Computed values

Formula; Symmetry; Case; Functional; Remark; Result
Al2FeMn; Fm-3m; neutral aluminum vacancy, supercell size: 32 atoms; HISS; doubtful; net spin magnetisation per cell 47.69 Bohr magnetons
Pb2MgS2Se; P3m1; (11-20) surface, 10.1 Å slab; HSE03; -; calculated band gap 1.34 eV
GaAu2Zr; Fm-3m; (110) surface, 4.6 Å slab; HSE06 hybrid DFT; doubtful: it includes the strain energy of another functional's geometry; surface energy per unit area 1.08 J/m²
laurionite-type SrHOI; -; -; HSE06 hybrid DFT; -; cell volume per atom 22.6 Å3/atom
RuWTi2; P4/mmm; neutral ruthenium antisite on the tungsten site, supercell size: 32 atoms; DFT (PBEsol); -; DOS near EF (about ±0.4 eV) 0.742 states/eV per atom
SmRh; Pm-3m; (110) surface, 4.8 Å film; DFT (PBEsol); -; magnetic moment per atom 2.77 μ_B/atom
Ti4N3; R-3m; (11-20) surface, 7.4 Å film; r2SCAN meta-GGA; -; "average nearest-neighbor distance 1.988 Å; film thickness (nucleus to nucleus) 5.884 Å; shortest interatomic distance 1.892 Å"
VMnHf6N2; Amm2; -; BEEF-vdW; -; "DOS near EF (about ±0.4 eV) 0.856 states/eV per atom; near-EF spin polarization -11.85 %; maximum local spin moment 2.902 Bohr magnetons"
BiPtCa4O; I4mm; neutral calcium antisite on the bismuth site, supercell size: 35 atoms, reference: pure elements; DFT (PBEsol); -; defect formation energy 3.92 eV
Co3Rh2; I4/mmm; (101) surface, 7.7 Å slab; DFT (PBEsol); -; work function 4.67 eV
BiInSb2Te6; Pm; sheet, 2 layers; r2SCAN+D3(BJ); -; "average nearest-neighbor distance 2.997 Å; vertical height h between the lowest and highest atoms 17.70 Å; average spacing between adjacent layers 10.35 Å"
Zn4CdSSe4; I-4m2; (100) surface, 6.0 Å slab; HSE12; -; E_vac − E_VBM 6.26 eV